Calculated properties

the aqueous [Pb(C2H6O7P2)(H2O)3] complex (roughly square pyramidal, singlet, ligand bound by 2 phosphoryl O, protonated at alcohol O and phosphoryl O ×2; ligand, in any protonation state: 1-hydroxyethane-1,1-diphosphonate) was studied in ωB97M-V/SMD//B3LYP-D4 with no outer waters, where its lowest Wiberg bond order from Pb to the ligand's phosphoryl O equals 0.28, its highest Wiberg bond order from Pb to the ligand's phosphoryl O equals 0.30, its lowest Pb–O(H2O) WBI equals 0.16 and its Pb–H₂O Wiberg bond order (highest value) equals 0.22.